Calculated properties

We ran DFT-HSE06 on the monoclinic As1 Pt2 Sn1 Sr1(010) surface (space group P21/m) (8.9 Å thin film) and found that its work function φ is 4.1 eV.

We ran HISS on the monoclinic Ag2 Na2 Se4 Th1(001) surface (space group C2/m) (13.9 Å thin film) and found that its valence band maximum below the vacuum level is 4.7 eV.